Formula & Symmetry & System & Functional & Remark & Substitution energy [eV] \\
\hline
Ta2Nb3Ru5 & P2/m, monoclinic & titanium dopant on a tantalum site (TiTa), 1-in-6 replacement & MACE-MPA-0 (machine-learned potential) & - & -0.76 \\
Cs2GeF2Cl4 & I4/mmm, tetragonal & aluminum dopant on a germanium site (AlGe), 1-in-4 replacement & r2SCAN+rVV10 & - & -1.80 \\
HgSe (mercuric selenide) & P42/mnm, tetragonal & silver dopant on a mercury site (AgHg), 1-in-16 replacement & MS1 & doubtful: it includes the strain energy of another functional's geometry & 0.84 \\
SrPt2Zn3 & P6/mmm, hexagonal & lanthanum dopant on a strontium site (LaSr), 1-in-6 replacement & r2SCAN+D3(BJ) & - & -0.55 \\
TaMoS2Se2 & P3m1, trigonal & iodine dopant on a selenium site (ISe) (site 1 of 4), 1-in-12 replacement & HSE06+D3(BJ) & doubtful: it includes the strain energy of another functional's geometry & 1.11 \\
hexagonal tantalum heminitride & P-31m, trigonal & barium dopant on a tantalum site (BaTa), 1-in-18 replacement & DFT-r2SCAN & - & 6.11 \\
δ′-strontium metasilicate & - & selenium dopant on an oxygen site (SeO) (site 3 of 6), 1-in-24 replacement & r2SCAN+D4 & doubtful: it includes the strain energy of another functional's geometry & 5.38 \\
Y5NiPb3 & P63/mcm & Co substituting for Ni, 1 in 4 & DFT-PBEsol & - & 0.49 \\
SnGe2Si4 & P1, triclinic & arsenic dopant on a tin site (AsSn) (next to 1 Ge, 1 Si and 2 Sn), 1-in-4 replacement & MACE-MPA-0 (machine-learned potential) & - & -0.51 \\
V2CS & P63/mmc, hexagonal & chromium dopant on a vanadium site (Cr_V), 1-in-16 replacement & mBEEF & doubtful: it includes the strain energy of another functional's geometry & 0.95 \\
InAlP2 & Pm & Se substituting for P (site 1 of 6), 1 in 12 & PBEsol+D3 & doubtful: it includes the strain energy of another functional's geometry & 0.38 \\
Sr2CaInN & P4/mmm, tetragonal & hafnium dopant on a strontium site (HfSr), 1-in-12 replacement & optB88-vdW & doubtful: it includes the strain energy of another functional's geometry & -1.09 \\
MoAl5 & R-3c, rhombohedral & copper dopant on a molybdenum site (CuMo), 1-in-8 replacement & DFT-PBEsol & - & 2.30 \\
Cu2CdGeSe2Te2 & C2, monoclinic & silicon dopant on a germanium site (SiGe), 1-in-4 replacement & PET-OMAD-S (machine-learned potential) & - & -0.16 \\
CaPb4S5 & I4/m, tetragonal & gallium dopant on a lead site (GaPb), 1-in-12 replacement & vdW-DF2 & - & 0.96 \\
NbS & P3m1 & Zr substituting for Nb, 1 in 18 & optB88-vdW & doubtful: it includes the strain energy of another functional's geometry & -1.45 \\
CaAu2In2 & P-1, triclinic & thallium dopant on an indium site (TlIn) (5-fold site), 1-in-12 replacement & r2SCAN+SOC & doubtful: it includes the strain energy of another functional's geometry & 0.59 \\
Mn2IrCo2NiGa2 & P-4m2, tetragonal & iron dopant on a cobalt site (FeCo) (site 1 of 2), 1-in-8 replacement & MACE-MPA-0 (machine-learned potential) & - & 0.27 \\
Ba4N2F & R-3m, rhombohedral & carbon dopant on a nitrogen site (CN), 1-in-8 replacement & DFT-HSE06 & - & 2.95 \\
NiAs-type titanium(II) selenide & - & molybdenum dopant on a titanium site (MoTi), 1-in-18 replacement & AM05 & doubtful: it includes the strain energy of another functional's geometry & 2.11 \\
Pb3Cd5S6Te2 & Cm, monoclinic & selenium dopant on a sulfur site (SeS) (site 2 of 6), 1-in-12 replacement & DFT-HSE06 & doubtful: it includes the strain energy of another functional's geometry & 0.08 \\
VSnS2Se2 & P-3m1, trigonal & chromium dopant on a vanadium site (Cr_V), 1-in-4 replacement & DFT-r2SCAN & doubtful: it includes the strain energy of another functional's geometry & 0.54 \\
K2PbZrSe4 & P2/m, monoclinic & chlorine dopant on a selenium site (ClSe) (6-fold site), 1-in-16 replacement & SOGGA & doubtful: it includes the strain energy of another functional's geometry & -0.46 \\
A15 V3Si & Pm-3n & Be substituting for Si, 1 in 8 & DFT-r2SCAN & - & 2.23 \\